Calculated properties

Ba2SrTi3O9 [P-3m1]; DFT-PBE; a-axis lattice constant: 5.664 Å; c-axis length: 6.929 Å; ρ: 5.606 g/cm^3; mean nearest-neighbour distance: 2.164 Å